First-principles data

PBEsol gives LiVF6 (lithium vanadium fluoride) in Fm-3m (remark: without LO-TO splitting) a maximum zone-center phonon frequency (no LO-TO splitting) of 677 cm^-1.

PBEsol predicts that FrCs4HBr4 in I4/m (uniaxial strain ∥ [100]: +1.5%) has an atomic volume of 44.8 Å3/atom.

r2SCAN gives the La-Ti-Cu-Ga compound LaTiCu2Ga in I-4m2 a DOS near E_F (about ±0.2 eV) of 0.834 states/eV per atom, a ħω_p (directional average) of 2.323 eV, an ω_p (basal plane) of 2.345 eV, an orientation-averaged ρλ product of 22.12 10⁻¹⁶ Ω m² and a product of resistivity and electron mean free path in the ab plane of 21.44 10⁻¹⁶ Ω m².

SevenNet-0 (machine-learned potential) predicts that the Co-Fe compound Co2Fe in C2/c (uniaxial strain ∥ [010]: +1.2%) has an E(ε) − E(0) of 0.605 meV atom⁻¹ and a uniaxial stress σ (positive in tension) of 1.444 GPa.